Computed values

- AgAuInAlS2Se2 (space group #5): r²SCAN m_e* 0.22 m₀
- YHf2 (space group #166): rSCAN cell volume per atom 25.1 Å^3/atom
- TiWZn4 (space group #216): MACE-MPA-0 (machine-learned potential) lowest ω_opt(Γ) (< 0 if imaginary) 80.96 cm⁻¹
- La2NiSi (space group #160): r²SCAN basal-plane ρ_e-ph at 300 K 118.0 μΩ·cm, e-ph resistivity at 300 K (I ∥ c) 140.3 μΩ·cm, EPC constant λ 0.633, mean free path l_e of conduction electrons at 300 K 2.283 nm